Calculated properties

At the hybrid DFT (HSE06) level, the (101) surface of TiAu4 (I4/m) (13.5 Å film) (remark: doubtful: it includes the strain energy of another functional's geometry) shows a surface energy of 1.57 J/m².
At the PET-OMat-S (machine-learned potential) level, the (10-10) surface of Ca3Mg3In2Ga (P-62m) (13.7 Å film) shows a surface energy of 0.73 J/m².
At the PET-OMat-S (machine-learned potential) level, the (101) facet of tetragonal Ta2Ge (I4/mcm) (8.0 Å film) shows a surface energy of 1.97 J/m².
At the hybrid DFT (HSE06) level, the (100) facet of tetragonal Zn3BeSe4 (I-42m) (13.8 Å film) shows a surface energy of 1.10 J/m².
According to HISS, the (100) facet of tetragonal PtCoFe2 (I-4m2) (3.6 Å film) (remark: doubtful: it includes the strain energy of another functional's geometry) has a surface energy of 1.68 J/m².
According to DFT (r2SCAN), the (10-10) facet of hR24-tungsten triboride (6.0 Å film) has a surface energy of 3.68 J/m².
At the PET-OMat-S (machine-learned potential) level, the (010) surface of In2BiTe (Cmcm) (8.9 Å film) shows a surface energy of 0.26 J/m².
According to hybrid DFT (HSE06), the (11-20) facet of rhombohedral KLaS2 (potassium lanthanum sulfide) (R-3m) (12.7 Å film) has a surface energy of 0.68 J/m².
At the DFT-LDA level, the (100) facet of tetragonal AgTi2 (I4/mmm) (4.4 Å film) (remark: doubtful: it includes the strain energy of another functional's geometry) shows a surface energy of 2.17 J/m².
According to DFT-LDA, the (110) facet of tetragonal HfY4N5 (I4/m) (5.3 Å film) (remark: doubtful: it includes the strain energy of another functional's geometry) has a surface energy of 2.18 J/m².
According to DFT (r2SCAN), the (0001) surface of Mg4Pt3 (R-3m) (7.1 Å film) has a surface energy of 0.98 J/m².
At the r2SCAN+D3(BJ) level, the (010) surface of CaBiO3 (P21/c) (9.0 Å film) shows a surface energy of 0.95 J/m².
At the PET-OMat-S (machine-learned potential) level, the (111) facet of cubic VK2Br6 (Fm-3m) (17.6 Å film) shows a surface energy of 0.03 J/m².
According to DFT-LDA, the (110) surface of Heusler TiNi2Ga (Fm-3m) (8.2 Å film) (remark: doubtful: it includes the strain energy of another functional's geometry) has a surface energy of 2.10 J/m².
According to DFT (PBEsol), the (10-10) facet of hexagonal Ag3Pd2Mg3 (P-62m) (12.6 Å film) has a surface energy of 1.34 J/m².
According to hybrid DFT (HSE06), the (100) facet of tetragonal Pt2TiMgSr (I-4m2) (4.3 Å film) (remark: doubtful: it includes the strain energy of another functional's geometry) has a surface energy of 1.13 J/m².
At the hybrid DFT (HSE06) level, the (0001) facet of rhombohedral Cr3N2 (R-3c) (9.4 Å film) (remark: doubtful: it includes the strain energy of another functional's geometry) shows a surface energy of 2.06 J/m².
At the hybrid DFT (HSE06) level, the (110) facet of tetragonal Zn5La4Ca (P4/mmm) (10.4 Å film) (remark: doubtful: it includes the strain energy of another functional's geometry) shows a surface energy of 0.77 J/m².
According to BEEF-vdW, the (110) facet of tetragonal Al5NiCoRu3 (P4mm) (4.2 Å film) (remark: doubtful: it includes the strain energy of another functional's geometry) has a surface energy of 2.29 J/m².
At the DFT (r2SCAN) level, the (11-20) facet of trigonal CoPtGe (P3m1) (4.0 Å film) (remark: doubtful) shows a surface energy of 1.17 J/m².
At the DFT-LDA level, the (010) facet of monoclinic CdAg2SiSSe3 (Cm) (8.2 Å film) (remark: doubtful: it includes the strain energy of another functional's geometry) shows a surface energy of 0.53 J/m².
At the DFT (PBEsol) level, the (100) facet of tetragonal AlTiLaGe2 (I-4m2) (10.2 Å film) shows a surface energy of 1.54 J/m².
According to MACE-MPA-0 (machine-learned potential), the (001) surface of MnGa12 (Im-3) (3.7 Å film) has a surface energy of 0.62 J/m².
According to hybrid DFT (HSE06), the (100) facet of tetragonal Cu2YSi2 (I4/mmm) (7.9 Å film) (remark: doubtful: it includes the strain energy of another functional's geometry) has a surface energy of 1.79 J/m².